Simulation summary

Within r²SCAN+rVV10, 1T-MoTe2 (fixed VTe2 cell) is found to have a mean density of states in a window of roughly ±0.2 eV centred on EF of 0.514 states/eV per atom and a mean Fermi velocity ⟨vF⟩ of 2.407 10⁵ m/s.
Within PET-MAD-S 1.6 (machine-learned potential), MgZnSe2 (space group P3m1) is found to have an average volume per atom of 24.6 A^3/atom.
Within HSE06 hybrid DFT, cubic ordered Mg0.5Zn0.5Y (space group Fm-3m, cubic) is found to have a lowest zone-center optical phonon frequency (negative if imaginary) of 102.9 1/cm.
tetragonal KrCl2 (space group P4_2/mnm, tetragonal) was studied in BEEF-vdW (remark: doubtful), where its effective mass of electrons equals 1.73 m_e.
Within r2SCAN meta-GGA, rhombohedral MgHg3SeTe3 (space group R3m, rhombohedral) (remark: without LO-TO splitting) is found to have a top zone-centre optical mode of 242 1/cm.
Within PET-OMat-S (machine-learned potential), tetragonal WIr2Ga (space group P4/mmm, tetragonal) is found to have a ΔEf of -0.37 eV/atom.
Within DFT-LDA, Rb2MgI3Cl (space group Immm) is found to have an average volume per atom of 36.3 A^3/atom.
orthorhombic NbZr2CN2 (space group Imm2, orthorhombic) was studied in r²SCAN+rVV10, where its mean density of states in a window of roughly ±0.2 eV centred on EF equals 0.315 states/eV per atom.
Within DFT (PBEsol), orthorhombic TaIrCu (space group Cmcm, orthorhombic) is found to have a mean density of states in a window of roughly ±0.2 eV centred on EF of 0.388 states/eV per atom, an isotropic shear modulus μ (Hill approximation) of 95.75 GPa, a polycrystalline Young's modulus (Hill) of 254.6 GPa, a polycrystalline Poisson's ratio ν (Hill average) of 0.329, a longitudinal sound velocity vl (polycrystalline) of 4.820 km s⁻¹ and a transverse elastic wave velocity in the polycrystal of 2.432 km s⁻¹.
Within optB88-vdW+U, triclinic Co2Ir2Sb4TeSe3 (space group P1, triclinic) (remark: doubtful) is found to have a direction-averaged hole mass mh (harmonic mean) of 0.274 m_e.
Within r2SCAN meta-GGA, CsGaSe2-mC16 (fixed CsAlSe2 cell) is found to have a static dielectric constant of 8.0.
cubic NbRhCo4 (space group F-43m, cubic) was studied in TM, where its net magnetization equals 1.04 μ_B/atom.